Computed values

BaHgSe2 [Pmc21] by G0W0@r2SCAN (with r2SCAN's spin-orbit coupling added) → calculated G0W0+SOC direct–fundamental gap difference 0.04 eV
In2Si2O7 [C2/m] by derived from the study of a defect (r2SCAN, against HSE06's band edges), and from the study of self-trapping (r2SCAN, with the carrier's self-interaction removed) → energy change on substituting a proton for a hole -1.26 eV
delafossite copper gallium oxide [R-3m, #166] by r2SCAN meta-GGA → minimum anti-site pair energy 2.96 eV
Mg3ZrCd4 [P4/mmm], (112) surface by r2SCAN meta-GGA (remark: on (112), with the saddle 0.39 eV below the gas) → kinetic barrier to dissociative adsorption of H₂ gas with the r2SCAN meta-GGA 0 eV
Co6Si2B [P-62m], dilute W solute by r2SCAN meta-GGA → ΔH_sol(W) 0.73 eV, enthalpy of solution of W at saturation 1.22 eV, W impurity relaxation volume Ω_rel 5.9 Å3
bismuth palladium telluride (BiPd₂Te₃) [P-3m1, #164] by r2SCAN+rVV10 → magnetic moment 0.00 μB/atom
CaGdO₁₂P₃Th [P1, #1] by an estimate of Ce³⁺'s light (r2SCAN+U ΔSCF and a learned potential's force constants, scaled to measurement) → estimated Ce³⁺ 5d→4f emission energy 3.69 eV
Zr2GeN [P63/mmc] by the RPA on formation and cohesion (on r2SCAN's orbitals) → cohesive energy in the random-phase approximation 6.37 eV/atom
Th2HgPb5 [Pbam], (201) surface by r2SCAN meta-GGA → E_surf 0.57 J/m²
tantalum zinc nitride (Ta₃Zn₂N) [P4₁32, #213], (110) face, slab: large by RPBE → DFT (RPBE) adsorption energy for H* -1.24 eV, OH adsorption energy (RPBE) -2.226 eV, RPBE adsorption energy difference ΔE_H − ΔE_OH 0.99 eV
Mn-Co-Ni-Al compound Mn₈CoNi₉Al₁₈ [C2/m, #12], (11-1) face by r2SCAN meta-GGA → E_surf 1.64 J/m²
titanium nickel gallium nitride (Ti₆Ni₇Ga₁₆N) [Fm-3m, #225] by r2SCAN meta-GGA → magnetic moment 0.00 μB/atom